DFT results

TiNiAl6 (space group C2) / MACE-MPA-0 (machine-learned potential) / formation energy -0.30 eV/atom
TiHfSe₄ (space group Cm, no. 8) / PET-OMat-S (machine-learned potential) (remark: doubtful: it includes the strain energy of another functional's geometry) / formation energy -1.20 eV/atom
LuTe (space group P6̄m2, no. 187) / optB88-vdW / formation energy -1.12 eV/atom
NiFe₃Si₄ (space group R3, no. 146) / rMS-RPBEl (remark: doubtful: it includes the strain energy of another functional's geometry) / formation energy -0.49 eV/atom